## LaCuGa2 (space group Cmmm, no. 65)
r2SCAN meta-GGA results
width of hyperbolic range: 0.00 eV
mean interband ε2 from 800 to 2500 nm: 24

## Y4IrPd3 (space group Pmm2, no. 25)
r2SCAN meta-GGA results
width of hyperbolic range: 0.00 eV
mean interband ε2 from 800 to 2500 nm: 23

## Y2CuZn7 (space group P-4m2, no. 115)
r2SCAN meta-GGA results
width of hyperbolic range: 0.00 eV
mean interband ε2 from 800 to 2500 nm: 33

## Cu8Zn2Ga (space group Immm, no. 71)
r2SCAN meta-GGA results
width of hyperbolic range: 0.00 eV
mean interband ε2 from 800 to 2500 nm: 26

## Y2PdCu2 (space group C2/m, no. 12)
r2SCAN meta-GGA results
width of hyperbolic range: 0.00 eV
mean interband ε2 from 800 to 2500 nm: 40

## SrAg2In6 (space group P4/mmm, no. 123)
r2SCAN meta-GGA results
width of hyperbolic range: 0.00 eV
mean interband ε2 from 800 to 2500 nm: 69

## Mg5PdAg4 (space group P4/mmm, no. 123)
r2SCAN meta-GGA results
width of hyperbolic range: 0.00 eV
mean interband ε2 from 800 to 2500 nm: 18

## AuZnIn2 (space group Amm2, no. 38)
r2SCAN meta-GGA results
width of hyperbolic range: 0.00 eV
mean interband ε2 from 800 to 2500 nm: 51

## CaLa3Zn3 (space group Cmmm, no. 65)
r2SCAN meta-GGA results
width of hyperbolic range: 0.00 eV
mean interband ε2 from 800 to 2500 nm: 45

## Sr2MgRh4Ga3 (space group P-4m2, no. 115)
r2SCAN meta-GGA results
width of hyperbolic range: 0.00 eV
mean interband ε2 from 800 to 2500 nm: 41

## AuGaBi3 (space group Ima2, no. 46)
r²SCAN+rVV10 results
width of hyperbolic range: 0.00 eV
mean interband ε2 from 800 to 2500 nm: 69

## ZnIn6Ga (space group Amm2, no. 38)
r2SCAN meta-GGA results
width of hyperbolic range: 0.00 eV
mean interband ε2 from 800 to 2500 nm: 56